Calculations on the reaction Al(CH3CH(CH2)CH3)(iPr-amd)* → Al(iPr-amd)* + CH3CH(CH2)CH3* on Al/Co-terminated CoAl(110) (iPr-amd: N,N'-diisopropylacetamidinate) with harmonic transition-state theory on rev-vdW-DF2 (remark: this method missed its lab check on barriers) yield a 200 °C forward rate constant, log10(k/s⁻¹) of 13.0, a 300 °C forward rate constant, log10(k/s⁻¹) of 13.1, a 400 °C forward rate constant, log10(k/s⁻¹) of 13.1 and a common logarithm of the rate constant of the back reaction in s⁻¹ per site, at 300 °C and unit coverages of 7.5. Calculations on c-[C(CHC)CH(O)CHCHCHCH]* + O* → c-[C(CHC)CH(O)CHCCHCH]* + OH* on Ru(10-11) with harmonic transition-state theory on optB88-vdW//rev-vdW-DF2 (remark: the same calculation in rev-vdW-DF2 missed its lab check on barriers) yield a log10(k_f/s⁻¹) at 200 °C, per site at unit coverages of -2.0, a log10(k_f/s⁻¹) at 300 °C, per site at unit coverages of 0.6, a log10(k_f/s⁻¹) at 400 °C, per site at unit coverages of 2.5 and a common logarithm of the rate constant of the back reaction in s⁻¹ per site, at 300 °C and unit coverages of 5.3. With harmonic transition-state theory on rev-vdW-DF2, we obtain for the step Al(acac)_ad → Al_ad + acac_ad on the Rh(211) slab (acac: acetylacetonate) (remark: this method missed its lab check on barriers) a 200 °C forward rate constant, log10(k/s⁻¹) of -4.7, a 300 °C forward rate constant, log10(k/s⁻¹) of -1.6, a 400 °C forward rate constant, log10(k/s⁻¹) of 0.7 and a common logarithm of the rate constant of the back reaction in s⁻¹ per site, at 300 °C and unit coverages of 4.7. Calculations on the surface reaction cyclo[C(CH2CH3)(SiI3)CHCHCHCH](ads) → EtCp(ads) + SiI3(ads) on NiSi2(111) with Si termination with harmonic transition-state theory on optB88-vdW//rev-vdW-DF2 (remark: the same calculation in rev-vdW-DF2 missed its lab check on barriers) yield a 200 °C forward rate constant, log10(k/s⁻¹) of 5.9, a 300 °C forward rate constant, log10(k/s⁻¹) of 7.3, a 400 °C forward rate constant, log10(k/s⁻¹) of 8.3, a common logarithm of the rate constant of the back reaction in s⁻¹ per site, at 300 °C and unit coverages of -4.8 and a log10 of the reaction probability per incident gas molecule at 300 °C of -2.2. Calculations on the reaction Mo(CH3C(CH2)(CH3)N)* → Mo* + CH3C(CH2)(CH3)N* on Mo/Si-terminated tetragonal MoSi2(110) with harmonic transition-state theory on r2SCAN+rVV10//rev-vdW-DF2 (remark: the same calculation in rev-vdW-DF2 missed its lab check on barriers; the saddle has no imaginary mode on a rigid slab) yield a 200 °C forward rate constant, log10(k/s⁻¹) of 1.4, a 300 °C forward rate constant, log10(k/s⁻¹) of 3.4, a 400 °C forward rate constant, log10(k/s⁻¹) of 4.8 and a common logarithm of the rate constant of the back reaction in s⁻¹ per site, at 300 °C and unit coverages of 4.4. Calculations on Ta(CH3O)(NH)* dissociation into Ta(NH)* + CH3O* on the nitrogen-terminated (10-11) surface of ε-TaN with harmonic transition-state theory on rev-vdW-DF2 (remark: this method missed its lab check on barriers) yield a 200 °C forward rate constant, log10(k/s⁻¹) of 2.1, a 300 °C forward rate constant, log10(k/s⁻¹) of 3.8, a 400 °C forward rate constant, log10(k/s⁻¹) of 5.1 and a common logarithm of the rate constant of the back reaction in s⁻¹ per site, at 300 °C and unit coverages of 6.7. With harmonic transition-state theory on rev-vdW-DF2, we obtain for the reaction Ti(N(CH3)2)(NH2)* → Ti(N(CH3)2)* + NH2* on N/Ti-terminated TiN(100) (remark: this method missed its lab check on barriers; the saddle has no imaginary mode on a rigid slab) a 200 °C forward rate constant, log10(k/s⁻¹) of -9.5, a 300 °C forward rate constant, log10(k/s⁻¹) of -5.6, a 400 °C forward rate constant, log10(k/s⁻¹) of -2.9 and a common logarithm of the rate constant of the back reaction in s⁻¹ per site, at 300 °C and unit coverages of 10.5. With harmonic transition-state theory on optB88-vdW//rev-vdW-DF2, we obtain for the reaction cyclo[CH(O)CHCHCHCHCH]* → cyclo[CCHCHCH(O)CHCH]* + H* on Mo(110) (remark: the same calculation in rev-vdW-DF2 missed its lab check on barriers) a 200 °C forward rate constant, log10(k/s⁻¹) of 3.3, a 300 °C forward rate constant, log10(k/s⁻¹) of 5.1, a 400 °C forward rate constant, log10(k/s⁻¹) of 6.3 and a common logarithm of the rate constant of the back reaction in s⁻¹ per site, at 300 °C and unit coverages of 4.8.